First-principles data

formula & case & functional & remark & result \\
\hline
amorphous multicomponent oxide with In, Ga and Zn cations in a mole ratio of 1:3:6 & O atom (neighbours Zn at 1.92 Å (which has 4 O), Ga at 1.94 Å (5 O), Zn at 1.96 Å (4 O), Zn at 2.09 Å (4 O)), no defects, quench #7, broadening = 1 eV, energy calibrated to expt. ZnO peak & r2SCAN with half a core hole & such values missed their lab check; a learned potential made the glass & oxygen K-edge photoabsorption onset (defined by σ reaching 0.25 Mb) 532.07 eV; spectral centroid E_c of the oxygen K-edge absorption in the range 528 to 548 eV 539.44 eV; E_peak (O K-edge XAS, peak 1 of 4) 535.0 eV; photon energy of O K-edge absorption peak 2 of 4 537.6 eV; E_peak (O K-edge absorption, peak 3 of 4) 540.4 eV; photon energy of the 4th of 4 absorption maxima at the oxygen K edge 544.4 eV \\
amorphous In-Ga mixed oxide with a molar In-to-Ga ratio of 2:1 & O atom (of a hydroxyl; neighbours In at 2.17 Å (which has 6 O), In at 2.20 Å (6 O), In at 2.44 Å (6 O); H at 1.020 Å; 1.02 Å from the defect) at interstitial H (charge +1; as a hydroxyl; nearest metals In at 2.5 Å, In at 2.6 Å, In at 2.8 Å, Ga at 2.8 Å and In at 3.1 Å), 1 eV line broadening, absolute energy scale set by the measured peak of ZnO & r2SCAN with half a core hole & such values missed their lab check; a learned potential made the glass & oxygen K-edge photoabsorption onset (defined by σ reaching 0.25 Mb) 533.08 eV; spectral centroid E_c of the oxygen K-edge absorption in the range 528 to 548 eV 539.76 eV; E_peak (O K-edge XAS, peak 1 of 2) 534.8 eV; photon energy of O K-edge absorption peak 2 of 2 540.8 eV \\
amorphous multicomponent oxide with In, Ga and Zn cations in a mole ratio of 3:2:1 & O atom (neighbours Zn at 1.95 Å (which has 5 O), In at 2.15 Å (5 O), In at 2.17 Å (5 O), In at 2.22 Å (6 O)), no defects, quench #8, broadening = 1 eV, energy calibrated to expt. ZnO peak & r2SCAN with a full core hole & such values missed their lab check; a learned potential made the glass & oxygen K-edge photoabsorption onset (defined by σ reaching 0.25 Mb) 532.07 eV; spectral centroid E_c of the oxygen K-edge absorption in the range 528 to 548 eV 538.28 eV; E_peak (O K-edge XAS, peak 1 of 2) 534.0 eV; photon energy of O K-edge absorption peak 2 of 2 536.9 eV \\
InGaZnO4 quenched into the amorphous state at 270 K ps⁻¹ & O atom (neighbours Ga at 1.87 Å (which has 5 O), Zn at 1.90 Å (4 O), In at 2.05 Å (6 O)), lower-energy rearrangement of defect-free quenched sample 5, with a broadening of 1 eV, photon energies calibrated to the peak measured for ZnO & r2SCAN with a full core hole & such values missed their lab check; a learned potential made the glass & oxygen K-edge photoabsorption onset (defined by σ reaching 0.25 Mb) 532.50 eV; spectral centroid E_c of the oxygen K-edge absorption in the range 528 to 548 eV 538.67 eV; E_peak (O K-edge XAS, peak 1 of 3) 534.5 eV; photon energy of O K-edge absorption peak 2 of 3 538.3 eV; E_peak (O K-edge absorption, peak 3 of 3) 541.4 eV \\
amorphous In-Zn oxide (In:Zn = 1:5) & O atom (neighbours Zn at 1.93 Å (which has 3 O), Zn at 1.94 Å (4 O), Zn at 2.01 Å (4 O), Zn at 2.13 Å (4 O); 1.95 Å from the defect) at an O vacancy (charge +2; the missing O was bonded to 4 Zn; nearest metals Zn at 2.1 Å, Zn at 2.4 Å, Zn at 2.5 Å, Zn at 3.1 Å and Zn at 3.2 Å), 1 eV broadening, energy scale calibrated to ZnO's measured peak & LAK with a full core hole on r2SCAN geometries & such values missed their lab check; a learned potential made the glass; includes a lasting rearrangement of the glass & oxygen K-edge photoabsorption onset (defined by σ reaching 0.25 Mb) 531.97 eV; spectral centroid E_c of the oxygen K-edge absorption in the range 528 to 548 eV 538.55 eV; E_peak (O K-edge XAS, peak 1 of 2) 533.6 eV; photon energy of O K-edge absorption peak 2 of 2 544.5 eV \\
amorphous In-Ga-Zn oxide (In:Ga:Zn = 2:3:1) & O atom (neighbours Ga at 1.90 Å (which has 6 O), Ga at 1.93 Å (5 O), In at 2.10 Å (6 O)), defect-free, quenched sample 2, 1 eV broadening, energy scale calibrated to ZnO's measured peak & r2SCAN with a full core hole & such values missed their lab check; a learned potential made the glass & oxygen K-edge photoabsorption onset (defined by σ reaching 0.25 Mb) 531.56 eV; spectral centroid E_c of the oxygen K-edge absorption in the range 528 to 548 eV 538.90 eV; E_peak (O K-edge XAS, peak 1 of 4) 534.8 eV; photon energy of O K-edge absorption peak 2 of 4 538.3 eV; E_peak (O K-edge absorption, peak 3 of 4) 540.3 eV; photon energy of the 4th of 4 absorption maxima at the oxygen K edge 542.1 eV \\
amorphous multicomponent oxide with In, Ga and Zn cations in a mole ratio of 4:1:1 & O atom (of a hydroxyl; neighbours Ga at 1.93 Å (which has 5 O), In at 2.25 Å (6 O); H at 0.971 Å; 0.97 Å from the defect) at interstitial H (charge +1; as a hydroxyl; nearest metals Ga at 2.3 Å, Ga at 2.6 Å, In at 2.7 Å, Zn at 3.2 Å and In at 3.2 Å), 1 eV line broadening, absolute energy scale set by the measured peak of ZnO & r2SCAN with half a core hole & such values missed their lab check; a learned potential made the glass & oxygen K-edge photoabsorption onset (defined by σ reaching 0.25 Mb) 534.29 eV; spectral centroid E_c of the oxygen K-edge absorption in the range 528 to 548 eV 540.26 eV; E_peak (O K-edge XAS, peak 1 of 2) 536.6 eV; photon energy of O K-edge absorption peak 2 of 2 539.8 eV \\
amorphous In-Zn mixed oxide with a molar In-to-Zn ratio of 1:1 & O atom (neighbours Zn at 1.99 Å (which has 4 O), Zn at 1.99 Å (4 O), In at 2.16 Å (5 O), In at 2.17 Å (6 O)), no defects, quench #6, broadening = 1 eV, energy calibrated to expt. ZnO peak & r2SCAN with a full core hole & such values missed their lab check; a learned potential made the glass & oxygen K-edge photoabsorption onset (defined by σ reaching 0.25 Mb) 531.81 eV; spectral centroid E_c of the oxygen K-edge absorption in the range 528 to 548 eV 538.57 eV; E_peak (O K-edge XAS, peak 1 of 2) 534.0 eV; photon energy of O K-edge absorption peak 2 of 2 537.9 eV \\
amorphous Ga-Zn mixed oxide with a molar Ga-to-Zn ratio of 1:5 & O atom (neighbours Zn at 1.92 Å (which has 4 O), Ga at 1.96 Å (5 O), Zn at 2.05 Å (4 O), Zn at 2.11 Å (4 O)), no defects, quench #6, broadening = 1 eV, energy calibrated to expt. ZnO peak & LAK with a full core hole on r2SCAN geometries & such values missed their lab check; a learned potential made the glass & oxygen K-edge photoabsorption onset (defined by σ reaching 0.25 Mb) 532.30 eV; spectral centroid E_c of the oxygen K-edge absorption in the range 528 to 548 eV 538.55 eV; E_peak (O K-edge XAS, peak 1 of 4) 535.7 eV; photon energy of O K-edge absorption peak 2 of 4 540.1 eV; E_peak (O K-edge absorption, peak 3 of 4) 543.6 eV; photon energy of the 4th of 4 absorption maxima at the oxygen K edge 546.5 eV \\
amorphous multicomponent oxide with In, Ga and Zn cations in a mole ratio of 1:1:2 & mean spectrum of 64 random O atoms, undefected, smeared by 1 eV, with the energy correction that puts the ZnO peak at its measured position & r2SCAN with a full core hole & such values missed their lab check; a learned potential made the glass & oxygen K-edge photoabsorption onset (defined by σ reaching 0.25 Mb) 531.99 eV; spectral centroid E_c of the oxygen K-edge absorption in the range 528 to 548 eV 538.56 eV; O K-edge absorption peak energy (single peak) 534.5 eV \\
amorphous multicomponent oxide with In, Ga and Zn cations in a mole ratio of 3:1:2 & random O atom, defect-free & r2SCAN with half a core hole & such values missed their lab check; a learned potential made the glass & mean O K-edge onset energy of the 5 sites coordinated by 2 In and 1 Zn (at a cross section of 0.25 Mb, 1 eV broadening, aligned to the experimental ZnO peak) 531.10 eV; mean O K-edge onset energy of the 4 sites coordinated by 2 In and 2 Zn (at a cross section of 0.25 Mb, 1 eV broadening, aligned to the experimental ZnO peak) 531.43 eV; O K-edge XAS onset energy averaged over the 5 sites coordinated by 3 In (at a cross section of 0.25 Mb, broadened by 1 eV, aligned to the experimental ZnO peak) 531.16 eV; mean O K-edge onset energy of the 3 sites coordinated by 3 In and 1 Ga (at a cross section of 0.25 Mb, 1 eV broadening, aligned to the experimental ZnO peak) 531.39 eV; mean O K-edge onset energy of the 11 sites coordinated by 3 In and 1 Zn (at a cross section of 0.25 Mb, 1 eV broadening, aligned to the experimental ZnO peak) 531.59 eV; 7-site average of the K-shell photoabsorption threshold E_th of O in a coordination environment of 1 In, 1 Ga and 1 Zn (0.25 Mb crossing, 1 eV smearing, calibrated to the experimental ZnO peak position) 531.91 eV \\
amorphous multicomponent oxide with In, Ga and Zn cations in a mole ratio of 2:1:2 & O atom (of a hydroxyl; neighbours Ga at 1.86 Å (which has 4 O), Zn at 2.00 Å (4 O); H at 0.975 Å; 0.97 Å from the defect) at interstitial H (charge +1; as a hydroxyl; nearest metals Ga at 2.4 Å, Zn at 2.4 Å, Ga at 2.9 Å, Zn at 3.0 Å and In at 3.3 Å), 1 eV line broadening, absolute energy scale set by the measured peak of ZnO & r2SCAN with a full core hole & such values missed their lab check; a learned potential made the glass & oxygen K-edge photoabsorption onset (defined by σ reaching 0.25 Mb) 533.92 eV; spectral centroid E_c of the oxygen K-edge absorption in the range 528 to 548 eV 539.55 eV; E_peak (O K-edge XAS, peak 1 of 3) 536.9 eV; photon energy of O K-edge absorption peak 2 of 3 543.0 eV; E_peak (O K-edge absorption, peak 3 of 3) 545.9 eV \\